Computed values

| compound | space group | functional | result |
|---|---|---|---|
| NiInHfTe3 | P21/m | r2SCAN+rVV10 | N_3d(E_F) of Ni in states/(eV·Ni atom) 0.94; N_5s(E_F) of In in states/(eV·In atom) 0.13; N_5p(E_F) of In in states/(eV·In atom) 0.052; N_5d(E_F) of Hf in states/(eV·Hf atom) 0.43; N_5s(E_F) of Te in states/(eV·Te atom) 0.009; N_5p(E_F) of Te in states/(eV·Te atom) 0.31 |
| Rb₂Tl₄O₇ | P3̄1m | hybrid DFT (HSE06) | calculated energy gap 1.15 eV |
| YPd15Sb4 | P4/mmm | DFT (r2SCAN) | g(E_F) 0.51 per eV per atom |
| Ba₂NiPdO₅ | Cmc2₁ | r2SCAN+U | relative change in magnetic moment per unit volumetric strain, (dM/M)/(dV/V) 0.18; bulk modulus under hydrostatic loading 80.7 GPa |
| Cu3Ga3Te4Se2 | C2 | r2SCAN+rVV10 | electron effective mass m* 0.09 m_0 |
| Ca₃N₂ | C2/m | DFT (r2SCAN) | elastic constant C44 19.2 GPa; elastic constant C55 31.4 GPa; elastic constant C66 63.8 GPa; elastic constant C15 3.0 GPa; elastic constant C25 8.2 GPa; elastic constant C35 -3.9 GPa |
| double perovskite La₂ZnTiO₆ | - | DFT (r2SCAN) | slope of E_g versus pressure -1.9 meV/GPa; calculated band gap volume deformation potential 0.31 eV; calculated direct-gap volume deformation potential a_V 0.27 eV; bulk modulus under hydrostatic loading 164 GPa |
| Sr₃Ni₂Zn₂P₄ | P3̄m1 | DFT (r2SCAN) | bulk modulus under hydrostatic loading 77.3 GPa |
| Cs2AgBr3 | Pnma | r2SCAN+rVV10 | convex hull distance ΔE_hull 3 meV atom⁻¹; cohesion energy 3.05 eV atom⁻¹; crystal density 4.46 g/cc |
| FePaAsO₅ | C2/c | hybrid DFT (HSE06) | maximum absolute local magnetic moment on Fe (atomic-sphere integration) 3.28 μ_B |
| Tl₂NpW₃O₁₂ | R3̄m | DFT (r2SCAN) | DOS effective mass m_d* of the conduction band 1.2 m_0; effective density of states in the conduction band at room temperature 3.2e+19 per cm³; separation between the lowest conduction band and the next one of the same spin 0.00 eV; separation between the spin-up and spin-down conduction band minima 0.31 eV; effective mass of holes 6.5 m_0; hole density-of-states effective mass 4.4 m_0 |
| Rb3AuH4 | Pmmn | DFT (r2SCAN) | compression modulus 18 GPa |